First-principles data

r2SCAN + spin-orbit coupling + Boltzmann transport with a constant mean free path run on BaCu8P4 (I4/m), r2SCAN structure (remark: not checked against measurements) finished: [ρ(B) − ρ(0)]/ρ(0) (orbital, B ⊥ J, mean of three axes, Bλ = 100 T nm) = 2.1 %, [ρ(B) − ρ(0)]/ρ(0) (orbital, B ⊥ J, mean of three axes, Bλ = 1000 T nm) = 48 %, orbital magnetoresistance with field parallel to current (average of three axes, B times mean free path = 100 T nm) = 1.0 %, orbital magnetoresistance with field parallel to current (average of three axes, B times mean free path = 1000 T nm) = 21 %
rev-vdW-DF2 run on AlI3 (P21/c) (remark: not checked against measurements) finished: ΔHf(298 K) from Al(s) and I2(g, 1 bar), harmonic approximation = -0.938 eV per atom